Calculated properties

Zn₃Co₂Al₄O₁₂ in C2/m
functional: r2SCAN+U
effective mass of electrons: 1.20 m0

BiPdSbO6 in P312
functional: r2SCAN
effective mass of electrons: 0.64 m0

Tl₃Pr₂TmTe₆ in C2/m
functional: r2SCAN+rVV10
effective mass of electrons: 0.68 m0

AgZnGaS₃ in Cm
functional: r2SCAN
effective mass of electrons: 0.20 m0

Sn(NH₂)₂F₂ in C2/m
functional: r2SCAN+rVV10
effective mass of electrons: 0.41 m0

ZnMnTa₂O₈ in C2
functional: r2SCAN+U
effective mass of electrons: 15.00 m0

BaGa₄O₇ in P6₃/m
functional: r2SCAN
effective mass of electrons: 0.32 m0

Na3Er2SbTe6 in C2/m
functional: r2SCAN+rVV10
effective mass of electrons: 0.99 m0